DFT results

| compound | space group | method | result |
|---|---|---|---|
| Li2CoF4 | C2/m | r2SCAN+U | nearest neighbours (Li–F) 1.90 Å; nearest neighbours (Co–F) 2.00 Å |
| rhombohedral Na3Np3GeS8 | R-3m, no. 166 | r2SCAN | electron mass (in the ab plane) 3.2 m_e; electron mass (along c) 34 m_e |
| orthorhombic Er(SeO3)Cl | Pnma, no. 62 | r2SCAN | hole mass (along a) 2.5 m_e; hole mass (along c) 3.5 m_e; hole mass (along b) 8.1 m_e |
| triclinic C15H12O5 | P-1, no. 2 | HSE06 | theoretical band gap 3.2 eV |
| triclinic C18H22N2O4 | P-1, no. 2 | HSE06 | theoretical least direct gap 5.37 eV; theoretical band gap with spin-orbit coupling 5.27 eV |
| PuICl | P3m1 | r2SCAN+rVV10 | mean Bader basin volume (Pu) 23.8 Å³; mean Bader basin volume (I) 43.5 Å³; mean Bader basin volume (Cl) 31.1 Å³ |
| Ni2Si | Pmmn | r2SCAN | interband ε2 (0.5 eV) 48; interband ε2 (0.75 eV) 32; interband ε2 (1 eV) 30; interband ε2 (1.25 eV) 27; interband ε2 (1.5 eV) 26; interband ε2 (2 eV) 19 |
| tetragonal BiGaRuO6 (bismuth gallium ruthenium oxide) | P42nm, no. 102 | r2SCAN | mean Bader basin volume (Bi) 13.4 Å³; mean Bader basin volume (Ga) 7.2 Å³; mean Bader basin volume (Ru) 10.5 Å³; mean Bader basin volume (O) 12.1 Å³ |
| orthorhombic CoRhSb2 (cobalt rhodium antimonide) | Pmma, no. 51 | r2SCAN | nearest neighbours (Co–Sb) 2.58 Å; nearest neighbours (Rh–Sb) 2.67 Å |
| orthorhombic TiAt2Br | Amm2, no. 38 | r2SCAN+rVV10 | quadrupole coupling size (Br) 83.5 MHz; highest NQR line (Br) 45.8 MHz |
| orthorhombic Cs3Br2Cl | Immm, no. 71 | r2SCAN+rVV10 | energy of formation -2.1 eV per atom |
| orthorhombic YTa3O9 (yttrium tantalum oxide) | Pnma, no. 62 | r2SCAN | field gradient Vzz (Y) 7.91 ×10²¹ V/m²; field gradient's asymmetry (Y) 0.66 |
| Ag2CuRhCl6 | P1 | r2SCAN+SOC | valence spin splitting 20 meV; valence spin splitting coefficient α 0.12 eV Å; conduction spin splitting 2 meV |
| cubic Cs2CaGeCl6 | Fm-3m, no. 225 | r2SCAN+rVV10 shifted to the HSE06 gap | onset of direct absorption at 10 per μm 4.92 eV; direct absorption at 589 nm 0.00 per μm; efficiency of an ideal solar cell 0.5 μm thick by direct absorption 0.0 % |
| trigonal Bi3SeCl7 | P3m1, no. 156 | r2SCAN+SOC | valence spin splitting 79 meV; conduction spin splitting 10 meV; conduction spin splitting coefficient α 0.27 eV Å |
| EuMg5As4 | P-3m1 | r2SCAN | states at the Fermi level 0.068 per eV per atom |